Simulation summary

We ran WC on a sheet of GeSnSe4 and found that its ionization potential is 5.9 eV.
When Ru2Rh (Cmcm) (-3% biaxial strain in the (100) plane, other dimensions held) is calculated with PBEsol, the electronic density of states near the Fermi level (within about 0.2 eV) is 0.743 states/eV per atom, the E_strain is 68.53 meV atom⁻¹ and the mean in-plane stress (negative in compression) is -29.20 GPa.
When Sc2Ge2Te5 (P-3m1) (+0.8% (10-10) biaxial strain) is calculated with rev-vdW-DF2, the E_strain is 0.737 meV atom⁻¹ and the mean in-plane stress (negative in compression) is 0.546 GPa.
We ran MACE-MPA-0+D3(BJ) (machine-learned potential) on TiSiO4 (Cmmm) (-1% biaxial strain in the (001) plane) and found that its E_strain is 2.622 meV atom⁻¹ and its mean in-plane stress (negative in compression) is -4.694 GPa.
We ran HSE06@PBE on HfZr3O8 (Cmmm) and found that its calculated direct band gap is 5.618 eV.
We ran rVV10 on W2MoS6 (P3m1) (+1.5% (0001) biaxial strain) (remark: without LO-TO splitting) and found that its highest-frequency Γ mode without LO–TO splitting is 437 cm-1.
When NbPt2Si3 (Pmc21) is calculated with rev-vdW-DF2, the electronic density of states near the Fermi level (within about 0.4 eV) is 0.315 states/eV per atom.
We ran LDA on Sc3BN4 (Cmc2_1) and found that its effective mass of electrons is 0.70 m₀.
When Co3Pt3Fe2 (R3m) is calculated with MACE-MPA-0 (machine-learned potential), the formation energy from the elements is 0.0 eV/atom.
We ran PBE on LiMg6GaO8 (P4/mmm) (-2% [110] uniaxial strain) (remark: doubtful) and found that its harmonic mean of the directional hole effective masses is 1.319 m₀.
We ran PBEsol on CoTi (Pm-3m) and found that its mean atomic volume is 13 Å³/atom.
We ran PBEsol on Co2PtNi2 (R3m) (+2.4% biaxial (0001) strain at constant perpendicular cell length) and found that its electronic density of states near the Fermi level (within about 0.2 eV) is 1.299 states/eV per atom, its spin polarisation of the electronic states near the Fermi level is -74.08 %, its maximum site-projected spin moment is 1.804 μB and its mean in-plane stress (negative in compression) is 12.25 GPa.
When La2TiMoN4 (P-6m2) is calculated with PBE, the mean atomic volume is 13 Å³/atom.
When ZrGeO4 (P4/nbm) is calculated with SevenNet-0 (machine-learned potential), the lowest optical-branch frequency at the BZ center (negative for an imaginary mode) is 129.7 cm-1.
We ran GFN1-xTB (tight binding) on Ga5AlN6 (Cm) and found that its mean atomic volume is 13 Å³/atom.
When Hf2GaAl (Cmmm) (-1% (010) biaxial strain) is calculated with PBE, the mean atomic volume is 18 Å³/atom.
We ran RPBE on fluorite CeO2 (applied [110]–[001] shear of +1.5%) and found that its E_strain is 0.426 meV atom⁻¹ and its σ_shear is 0.614 GPa.
We ran PBE on LiGaAsCl (I2_12_12_1) (remark: doubtful) and found that its static dielectric constant ε0 is 21.
We ran PBEsol on PbCdS2O6 (Pm) (remark: doubtful) and found that its shortest Cd–neighbor distance in the first coordination shell is 2.377 Å.
We ran SevenNet-l3i5 (machine-learned potential) on Co3Cu3Sn2 (R-3m) and found that its mean atomic volume is 14 Å³/atom.
When SrHCl (P6_3/mmc) is calculated with PBE, the elastic constant C33 is 47.69 GPa, the elastic constant C44 is 24.07 GPa, the Voigt-Reuss-Hill Poisson ratio ν_VRH is 0.220, the aggregate compressional wave velocity VP is 4.452 km s⁻¹, the isotropic aggregate VS is 2.667 km s⁻¹ and the Debye temperature from elastic wave velocities is 319.5 K.
When LaErPAs (R3m) (+1.5% uniaxial strain along [0001], other dimensions held) is calculated with PBE (remark: doubtful), the electronic density of states near the Fermi level (within about 0.2 eV) is 0.898 states/eV per atom and the spin polarisation of the electronic states near the Fermi level is -65.80 %.
When Fe6GaSn (P4/mmm) (15 GPa) is calculated with PBEsol, the net magnetization is 1.6 μB/atom.
We ran PBEsol on La3ScO6 (R3) (-0.8% (0001) biaxial strain) and found that its E_strain is 1.770 meV atom⁻¹ and its mean in-plane stress (negative in compression) is -1.897 GPa.
We ran PET-OMAD-S (machine-learned potential) on CdSn2SSe2 (P3m1) and found that its mean atomic volume is 24 Å³/atom.
We ran r2SCAN on AuTe2I (Pmma) (+1.5% [001] uniaxial strain) and found that its maximum distance from Au to its first-shell neighbors is 2.714 Å and its mean transverse normal strain is -0.535 %.
We ran GFN1-xTB (tight binding) on a 2D sheet of Mo2SSe3 (under an in-plane biaxial strain of +0.75%) and found that its E_strain is 1.097 meV atom⁻¹ and its average in-plane stress (tensile positive) is 0.715 N/m.
When Sr3ZrTiO7 (I4mm) is calculated with r2SCAN (remark: doubtful: it includes the strain energy of another functional's geometry), the formation energy from the elements is -3.4 eV/atom.
When CoRuSn4 (P4/mmm) is calculated with MACE-MPA-0 (machine-learned potential), the shear modulus (VRH average) is 29.94 GPa, the VRH-averaged elastic modulus E is 81.22 GPa, the elastic constant C11 is 128.9 GPa, the elastic constant C12 is 77.01 GPa, the elastic constant C13 is 74.53 GPa and the elastic constant C33 is 140.0 GPa.
We ran PBEsol on fluorite-type CoSi2 (Fm-3m) (-0.5% biaxial strain in the (111) plane) and found that its lowest optical-branch frequency at the BZ center (negative for an imaginary mode) is 342.9 cm-1.
When LiSr2Ge3 (Pnnm) (-2% [010] uniaxial strain) is calculated with PBEsol, the mean atomic volume is 24 Å³/atom.
We ran PET-OMat-S (machine-learned potential) on ZrTa (Cmmm) and found that its bulk modulus K is 121 GPa.